First-principles data

crystal; symmetry; case; experiment; theory; remark; result
ordered In0.5Al0.25Ga0.25N; Pm; -; -; LDA; -; "mass density 6.237 g/cm³; average nearest-neighbor distance 1.958 Å; lattice parameter a 5.375 Å; lattice parameter b 3.290 Å; lattice parameter c 5.757 Å; interaxial angle β in the conventional cell 90.05 °"
Ge2N2O; Cmc21; (110) face, film thickness 4.9 Å; -; HSE06@PBE; -; computed minimum direct energy gap 3.481 eV
CsVBr3; P63/mmc; -; -; PBEsol; not the ground state; ΔHf -1.4 eV/atom
rock-salt indium mononitride; -; (001) face, film thickness 9.4 Å; -; PBE+D3; -; work function φ 4.3 eV
fcc gold; -; (111) face, film thickness 21.2 Å; Au (Fm-3m): mean surface energy = 1.39 J/m² (polycrystal); PET-MAD-S 1.6 (machine-learned potential); -; surface energy σ 0.8 J/m^2
ordered LuAl0.5Ga0.5O3; R3; -; -; PBEsol; -; V/N 11 Å³/atom
Cr2SbBr2I; Pmm2; sheet, 1 monolayer; -; rev-vdW-DF2; doubtful; cleaving energy 0.3 J/m^2
Y3LuAl2O9; P31m; -; -; r2SCAN; doubtful: the cell and its end members may not have kept one structure; formation energy referenced to the P3m1 phases of YLuO3 and YAlO3 -83.97 meV/atom
In2Ga3AlSb4As2; Cm; -; -; PET-OMat-S (machine-learned potential); -; V/N 30 Å³/atom
lanthanum zirconium oxide pyrochlore; -; N replacing O (next to 4 La), substituted fraction x = 1/28; -; revPBE; doubtful: it includes the strain energy of another functional's geometry; substitutional energy 5.8 eV
ordered Ga0.5Al0.5N; Cm; (010) face, film thickness 4.8 Å; -; HSE06@PBE; -; computed band gap Eg 2.8 eV
Y3InAs2Br6; Fmmm; -; -; MACE-MPA-0 (machine-learned potential); doubtful: the cell and its end members may not have kept one structure; formation energy referenced to the P4/mmm phases of Y2AsBr3 and In2AsBr3 -13.72 meV/atom
Na2La2Sb2O; Imm2; (100) face, film thickness 4.7 Å; -; PBE; -; surface energy σ 0.4 J/m^2
ordered Hf0.5Zr0.5Si; P21/m; -; -; vdW-DF; doubtful: it includes the strain energy of another functional's geometry; ΔHf -0.7 eV/atom
YScGaN3; P3m1; S replacing N (next to 3 Ga and 3 Y), -3% (0001) epitaxial strain, dopant fraction 1/12; -; r2SCAN; -; "computed largest energy gap near the Fermi level 0.836 eV; computed E_gap (HOMO-LUMO) 0.000 eV"
Ca3Au3PSb2; P-6; S replacing Sb (next to 6 Au and 3 Ca), 16.7% S doping; -; PBEsol; -; "lattice parameter a 7.251 Å; lattice parameter c 4.296 Å; mean distance between the dopant and its 9 nearest neighbours 2.944 Å; lattice volume change on a per-atom basis -0.861 %"